## In2AlPSb2 (space group C2/m)
PET-MAD-S 1.6 (machine-learned potential) results
formation energy per atom: 0.00 eV per atom

## O2SnZn (space group R3m, No. 160)
DFT-PBE results
remark: doubtful: it includes the strain energy of another functional's geometry
formation energy per atom: -1.06 eV per atom

## PbSi5 (space group P2/m)
PET-OMAD-S (machine-learned potential) results
formation energy per atom: 0.19 eV per atom

## As3Ga2In2Sb (space group Pm, No. 6)
PBEsol+D3(BJ) results
formation energy per atom: -0.12 eV per atom

## Ba3HfO9Ti2 (space group Amm2, No. 38)
optB88-vdW results
remark: doubtful: it includes the strain energy of another functional's geometry
formation energy per atom: -3.66 eV per atom

## GaSc3Si (space group Pm-3m, No. 221)
rev-vdW-DF2 results
formation energy per atom: -0.17 eV per atom

## BInP2 (space group P-4m2, No. 115)
DFT-PBEsol results
formation energy per atom: 0.05 eV per atom

## CoGa5Lu (space group P4/mmm, No. 123)
DFT-PBE results
formation energy per atom: -0.43 eV per atom

## GeSSe (space group Cc, No. 9)
DFT-PBEsol results
formation energy per atom: -0.27 eV per atom

## Co2InGe (space group Fm-3m)
PET-OMat-S (machine-learned potential) results
formation energy per atom: 0.10 eV per atom

## alpha-Ga4GeO8 (space group C2/m)
DFT (LDA) results
remark: doubtful: it includes the strain energy of another functional's geometry
formation energy per atom: -2.10 eV per atom

## InO6TlZr2 (space group Amm2, No. 38)
MACE-MPA-0 (machine-learned potential) results
formation energy per atom: -2.39 eV per atom

## IrPdSi2 (space group Pmm2, No. 25)
PET-OMat-S (machine-learned potential) results
remark: doubtful: it relaxed to a cell whose proportions differ from the given one's by over 8%
formation energy per atom: -0.51 eV per atom

## Bi2O5Si (space group Cmc2_1, No. 36)
DFT-PBE results
formation energy per atom: -1.85 eV per atom

## HgP4 (space group P2_1/c, No. 14)
revTPSS results
remark: doubtful: it includes the strain energy of another functional's geometry
formation energy per atom: 0.08 eV per atom

## NaCl-type CHf
DFT-PBE results
formation energy per atom: -0.99 eV per atom
expt.: formation enthalpy = -230.3 kJ/mol (B1, 298 K)

## CoO4Tl6 (space group P4_2/nmc, No. 137)
PBE+U results
formation energy per atom: -0.75 eV per atom

## Ni6PtRu (space group Pmm2, No. 25)
DFT-PBEsol results
formation energy per atom: 0.05 eV per atom

## IrMn2Pd (space group C2/m, No. 12)
SevenNet-0 (machine-learned potential) results
remark: doubtful: it relaxed to a cell whose proportions differ from the given one's by over 8%
formation energy per atom: 0.00 eV per atom

## CoMnPd (space group I4mm, No. 107)
DFT-PBEsol results
formation energy per atom: 0.10 eV per atom

## K2Ni2O4Rb (space group Cmcm, No. 63)
PBE+U results
formation energy per atom: -1.29 eV per atom

## La2CF (space group R-3m)
DFT-r2SCAN results
remark: doubtful: it includes the strain energy of another functional's geometry
formation energy per atom: -1.72 eV per atom

## PbSi4C5 (space group R3m)
PBEsol+D3 results
formation energy per atom: 0.26 eV per atom

## B2Ba3Mn3O12 (space group P-62m, No. 189)
PBE+U results
formation energy per atom: -2.52 eV per atom

## Cr2MgO6Zn (space group R3, No. 146)
PBE+U results
formation energy per atom: -2.15 eV per atom

## SbScSe2Te (space group R3m, No. 160)
DFT-PBEsol results
remark: doubtful: it includes the strain energy of another functional's geometry
formation energy per atom: -0.80 eV per atom

## Al3In2Sb5 (space group R3m, No. 160)
PW91 results
formation energy per atom: -0.16 eV per atom

## GdPt2Si2 (space group P4/nmm, No. 129)
PBE+U results
formation energy per atom: -1.07 eV per atom

## Al4PSb3 (space group Cm)
DFT-PBEsol results
formation energy per atom: -0.17 eV per atom

## MoN2V (space group P-3m1, No. 164)
DFT-PBE results
formation energy per atom: -0.77 eV per atom

## antiperovskite CGaMn3, ferromagnetic order
DFT-r2SCAN results
remark: doubtful: it includes the strain energy of another functional's geometry
formation energy per atom: -0.08 eV per atom

## Al5As2P2Sb (space group I-4m2, No. 119)
DFT-PBE results
formation energy per atom: -0.45 eV per atom